## MoCl3 (P-31c), at 300 K
r²SCAN+U+rVV10 results
lattice thermal conductivity within one 100 nm grain (a): 3.7 W/(m K)
lattice thermal conductivity within one 100 nm grain (b): 3.7 W/(m K)
lattice thermal conductivity within one 100 nm grain (c): 0.64 W/(m K)

## IrPSe (Pca21), at 600 K
r2SCAN meta-GGA results
lattice thermal conductivity within one 100 nm grain (a): 9.5 W/(m K)
lattice thermal conductivity within one 100 nm grain (b): 7.6 W/(m K)
lattice thermal conductivity within one 100 nm grain (c): 9.9 W/(m K)

## BaF7Sb (P-1), for T = 300 K
r2SCAN meta-GGA results
lattice thermal conductivity within one 100 nm grain (a): 0.91 W/(m K)
lattice thermal conductivity within one 100 nm grain (b): 0.55 W/(m K)
lattice thermal conductivity within one 100 nm grain (c): 0.59 W/(m K)

## Ba3ZrSn2O9 (P-3m1), at 300 K
r2SCAN meta-GGA results
lattice thermal conductivity within one 100 nm grain (a): 5.2 W/(m K)
lattice thermal conductivity within one 100 nm grain (b): 5.2 W/(m K)
lattice thermal conductivity within one 100 nm grain (c): 5.1 W/(m K)

## Cu2NiO2 (C2/c), for T = 300 K
r²SCAN+U results
lattice thermal conductivity within one 100 nm grain (a): 3.4 W/(m K)
lattice thermal conductivity within one 100 nm grain (b): 2.4 W/(m K)
lattice thermal conductivity within one 100 nm grain (c): 5.2 W/(m K)

## monticellite (calcium magnesium orthosilicate), for T = 300 K
r2SCAN meta-GGA results
lattice thermal conductivity within one 100 nm grain (a): 3.5 W/(m K)
lattice thermal conductivity within one 100 nm grain (b): 5.5 W/(m K)
lattice thermal conductivity within one 100 nm grain (c): 5.7 W/(m K)

## BeGeN2 (Pna21), for T = 300 K
r2SCAN meta-GGA results
lattice thermal conductivity within one 100 nm grain (a): 20 W/(m K)
lattice thermal conductivity within one 100 nm grain (b): 20 W/(m K)
lattice thermal conductivity within one 100 nm grain (c): 21 W/(m K)

## MoN3Y (Ama2), for T = 300 K
r2SCAN meta-GGA results
lattice thermal conductivity within one 100 nm grain (a): 5.8 W/(m K)
lattice thermal conductivity within one 100 nm grain (b): 2.3 W/(m K)
lattice thermal conductivity within one 100 nm grain (c): 2.5 W/(m K)

## La2MnO6Zn (P21/c), for T = 600 K
r²SCAN+U results
lattice thermal conductivity within one 100 nm grain (a): 1.9 W/(m K)
lattice thermal conductivity within one 100 nm grain (b): 1.7 W/(m K)
lattice thermal conductivity within one 100 nm grain (c): 1.8 W/(m K)

## manganese titanate-II, for T = 300 K
r²SCAN+U results
lattice thermal conductivity within one 100 nm grain (a): 5.1 W/(m K)
lattice thermal conductivity within one 100 nm grain (b): 5.1 W/(m K)
lattice thermal conductivity within one 100 nm grain (c): 4.9 W/(m K)

## MoTeSe (R3m), at 600 K
r²SCAN+rVV10 results
lattice thermal conductivity within one 100 nm grain (a): 9.7 W/(m K)
lattice thermal conductivity within one 100 nm grain (b): 9.7 W/(m K)
lattice thermal conductivity within one 100 nm grain (c): 0.60 W/(m K)

## CuIn5Te8 (P-42m), for T = 600 K
r²SCAN+rVV10 results
lattice thermal conductivity within one 100 nm grain (a): 0.89 W/(m K)
lattice thermal conductivity within one 100 nm grain (b): 0.89 W/(m K)
lattice thermal conductivity within one 100 nm grain (c): 0.71 W/(m K)